## amorphous SiO2 with 4.1 OH per nm², carrying the product of O-H* + MoCp2H2 → O-MoH(C5H5)2* + H2, reaction MoH(C5H5)2* + H2 → MoH2(C5H5)* + CpH, 1.45 nm² cell, gas at 10 Pa
transition-state theory on ωB97M-V//r2SCAN+rVV10 results
remark: not checked against measurements; from a constrained structure, not a true saddle; one patch of a glass that a learned potential made; the precursor's own reaction is doubtful; the slab has a lower form; with estimated vibrations
log10 of the net rate per site in s⁻¹ at 150 °C, ignoring competing reactions: -22.9
log10 of the net rate per site in s⁻¹ at 250 °C, ignoring competing reactions: -17.9
log10 of the net rate per site in s⁻¹ at 350 °C, ignoring competing reactions: -14.5
log10 of the net rate per site in s⁻¹ at 450 °C, ignoring competing reactions: -12.0